DFT results

HSE06 gives Pb2SeS3 (Pm) a maximum phonon frequency at Γ (simulation cell) of 505.9 cm-1.
HSE06 predicts that GaPt2Hf (P6_3/mmc) ((11-20) biaxial strain, ε = +1.5%) has a theoretical VBM–CBM gap of 0.00 eV.